formula & space group & case & theory & WF [eV] \\
\hline
TiNi$_{4}$ & I4/m & (110) surface plane, thickness t = 15.9 Å & r²SCAN & 4.41 \\
TiNb$_{2}$Ge$_{6}$ & C222 & (001) surface plane, thickness t = 6.8 Å & HSE & 4.23 \\
Hf$_{2}$ZnC & - & (10$\bar{1}$0) slab, roughly 8 angstroms thick, using the ordered phase's crystallographic axes, outermost zinc atoms replaced by lead & HSE & 3.83 \\
W$_{5}$Ag & Cmmm & (100) surface plane, thickness t = 9.1 Å & HISS & 5.10 \\